At the PBEsol on HSE06 geometries level, Moᵢ in elemental silicon (Si) (charge +1, spin 1/2, about C3v symmetry, nucleus: Si with 4 Si at 2.35 to 2.36 Å, 4.52 Å from the atom with the most spin, mean of 3 alike) (remark: sensitive to the k-mesh; the isotropic part lacks core polarization) shows an isotropic ²⁹Si hyperfine coupling a of -5.90 MHz and an axial ²⁹Si hyperfine coupling b (A∥ = a + 2b) of -0.45 MHz.

At the r2SCAN on HSE06 geometries level, the V_C–P_Si pair in 4H-carborundum (4H polytype, charge 0, spin 1/2, on the quasi-cubic site of C and the quasi-cubic site of Si, about Cs symmetry, nucleus: Si with 3 C at 1.89 to 1.98 Å, 3.01 Å from the atom with the most spin, mean of 2 alike) (remark: the isotropic part lacks core polarization) shows an isotropic ²⁹Si hyperfine coupling a of -47.8 MHz and an axial ²⁹Si hyperfine coupling b (A∥ = a + 2b) of -8.55 MHz.